Simulation summary

Compound	Space group	Method	Result
rhombohedral TaSe	R3̄m, rhombohedral	r2SCAN+rVV10	shear modulus 27 GPa; Young's modulus 70 GPa
Cu3MgV4O14	P1	r2SCAN+U	energy of formation -2.01 eV per atom